DFT results

crystal; symmetry; case; functional; remark; result; measured
cubic NiCuAs; F-43m, #216; -; GGA-PBEsol; without LO-TO splitting; highest zone-center phonon frequency 266 cm-1; -
cubic Ba2TaMnO6; Fm-3m, #225; -; PET-OMat-S (machine-learned potential); not the ground state; lowest optical phonon at the zone centre (negative if imaginary) -302.3 cm⁻¹; -
diamond-cubic Ge; Fd-3m; at 1 GPa; r²SCAN; -; "lattice constant a 5.649 Å; density 5.352 g/cm³; mean distance to the nearest neighbour 2.446 Å; shortest distance from Ge to its first shell of neighbours 2.446 Å; longest distance from Ge to its first shell of neighbours 2.446 Å; change in volume -1.345 %"; Ge (diamond, Fd-3m) at ambient pressure: a = 5.658 Å (table headed low temperature), density = 5.35 g/cm³ (293 K)
NbCoPtSi2; I-4m2; -; WC; -; density of states within about 0.2 eV of the Fermi level 0.788 states/eV per atom; -
4H-ZnS; -; uniaxial strain ∥ [11-20]: +2%; GGA-PBEsol; -; "lowest optical phonon at the zone centre (negative if imaginary) 54.72 cm⁻¹; mean electronic relative permittivity 6.069; long-wavelength refractive index (mean over directions) 2.463"; "unstrained ZnS (phase not stated): electronic permittivity = 5.13 (single crystal, square of refractive index extrapolated to long wavelength, prism refraction); unstrained ZnS (sphalerite, F-43m): refractive index = 2.37 (at 589 nm, mineral)"
MgCd2HgSSe3; Pm; -; r²SCAN; -; mean electron effective mass 0.11 m_e; -
MgCrTeO6; P312; -; GGA-PBEsol; -; "density 5.105 g/cm³; lattice constant a 5.003 Å"; -
Cu3As2O8; P-1; -; HSE06; not the ground state; theoretical band gap 3.3 eV; -
Ca2NiN2; C2/m; -; GGA-PBEsol; -; density of states within about 0.2 eV of the Fermi level 0.403 states/eV per atom; -
Cu3Au-type MnPt3; -; -; OFR2; -; net magnetic moment 1.1 μB/atom; saturation moment per atom = 1.01 μB (Cu3Au type, 0 K, ordered state)
cubic La3ScS; Pm-3m, #221; -; PET-OMat-S (machine-learned potential); -; bulk modulus 44 GPa; -
cubic MgYAuCu; F-43m, #216; -; TM; -; theoretical band gap 0.0 eV; -